Calculated properties

NiCl2(ads) → NiCl(ads) + Cl(ads) on Si-terminated NiSi2(111) at an Cl precoverage of 8.7 nm⁻², 1.15 nm² cell by harmonic transition-state theory on rev-vdW-DF2 (remark: this method missed its lab check on clean surfaces' barriers; the surface itself rearranges; the saddle has no imaginary mode on a rigid slab) -> log10 of the forward rate constant in s⁻¹ (200 °C) 7.5, log10 of the forward rate constant in s⁻¹ (300 °C) 8.5, log10 of the forward rate constant in s⁻¹ (400 °C) 9.2
cleavage of H2O* into OH* and H* on CsCl-structured RuSi(110) with Ru/Si termination and 13.4 preadsorbed O per nm², 0.97 nm² cell by harmonic transition-state theory on r2SCAN+rVV10//rev-vdW-DF2 (remark: the same calculation in rev-vdW-DF2 missed its lab check on clean surfaces' barriers; the surface itself rearranges; the layer has a lower arrangement that the search missed; the layer rearranges into a higher form than its reference, and a lower one may exist; may include a further rebuilding of the surface) -> log10 of the forward rate constant in s⁻¹ (200 °C) 3.0, log10 of the forward rate constant in s⁻¹ (300 °C) 4.7, log10 of the forward rate constant in s⁻¹ (400 °C) 5.9
elementary step Al(N(CH3)2)3* + ZrBr4* → Al(N(CH3)2)3Br* + ZrBr3* over the Al-terminated D023 ZrAl3(110) slab by harmonic transition-state theory on r2SCAN+rVV10//rev-vdW-DF2 (remark: the same calculation in rev-vdW-DF2 missed its lab check on barriers) -> log10 of the forward rate constant in s⁻¹ (200 °C, per site at unit coverages) -2.1, log10 of the forward rate constant in s⁻¹ (300 °C, per site at unit coverages) 0.7, log10 of the forward rate constant in s⁻¹ (400 °C, per site at unit coverages) 2.6, log10 of the backward rate constant in s⁻¹ (300 °C, per site at unit coverages) 9.7
reaction Hf(cyclo[CCHCHCHCH])CpCl* → Hf(cyclo[CCHCHCHCH])Cl* + (Cp)* on Hf/N-terminated HfN(100) by harmonic transition-state theory on r2SCAN+rVV10//rev-vdW-DF2 (remark: the same calculation in rev-vdW-DF2 missed its lab check on barriers) -> log10 of the forward rate constant in s⁻¹ (200 °C) 0.9, log10 of the forward rate constant in s⁻¹ (300 °C) 2.9, log10 of the forward rate constant in s⁻¹ (400 °C) 4.4, log10 of the backward rate constant in s⁻¹ (300 °C, per site at unit coverages) 3.4
CH3CHCH3(ads) → CH3CCH3(ads) + H(ads) on tetragonal MoSi2(110) (Mo/Si termination) by harmonic transition-state theory on RPBE//rev-vdW-DF2 -> log10 of the forward rate constant in s⁻¹ (200 °C) 5.9, log10 of the forward rate constant in s⁻¹ (300 °C) 7.2, log10 of the forward rate constant in s⁻¹ (400 °C) 8.0, log10 of the backward rate constant in s⁻¹ (300 °C, per site at unit coverages) 8.7
*CH3CH(CH3)OH → *CH3C(CH3)OH + *H on Rh(111) predosed with chlorine to 6.0 atoms nm⁻², 1.01 nm² cell by harmonic transition-state theory on optB88-vdW//rev-vdW-DF2 (remark: the same calculation in rev-vdW-DF2 missed its lab check on clean surfaces' barriers; the barrier may be too high, as the path starts above the reactants' lowest state; the barrier may be too low, as DFT didn't follow the whole path; may be too fast, as any rise to the separated fragments isn't counted) -> log10 of the forward rate constant in s⁻¹ (200 °C) 3.0, log10 of the forward rate constant in s⁻¹ (300 °C) 4.6, log10 of the forward rate constant in s⁻¹ (400 °C) 5.8
the reaction Mo((CH3)3CN)2Cl2* → Mo((CH3)3CN)2Cl* + Cl* on Mo(110) precovered with 14.3 Al per nm², 1.75 nm² cell by harmonic transition-state theory on RPBE//rev-vdW-DF2 (remark: an adsorbed state may be short-lived; it may split as it lands; may be too fast, as any rise to the separated fragments isn't counted) -> log10 of the forward rate constant in s⁻¹ (200 °C) 13.0, log10 of the forward rate constant in s⁻¹ (300 °C) 13.1, log10 of the forward rate constant in s⁻¹ (400 °C) 13.1
*RuOF4 → *RuF4 + *O on Ru(0001) predosed with hydrogen to 11.8 atoms nm⁻², 1.02 nm² cell by harmonic transition-state theory on r2SCAN+rVV10//rev-vdW-DF2 (remark: the same calculation in rev-vdW-DF2 missed its lab check on clean surfaces' barriers; may be too fast, as any rise to the separated fragments isn't counted) -> log10 of the forward rate constant in s⁻¹ (200 °C) 10.0, log10 of the forward rate constant in s⁻¹ (300 °C) 10.6, log10 of the forward rate constant in s⁻¹ (400 °C) 11.0, log10 of the reaction probability per collision from the gas (300 °C, if the layer doesn't block it) 0.0